Simulation summary

non-crystalline phosphorus-selenium-sulfur (11 at.% P, 62 at.% Se and 27 at.% S) / r²SCAN+rVV10 (remark: a learned potential made the glass; its conductivities tend to be high) / Cahill-Pohl lower limit to the thermal conductivity at 300 K 0.25 W m-1 K-1 / high-temperature minimum thermal conductivity (Cahill model) 0.25 W m-1 K-1 / longitudinal acoustic velocity 2.13 km s⁻¹ / shear-wave velocity VS 1.12 km s⁻¹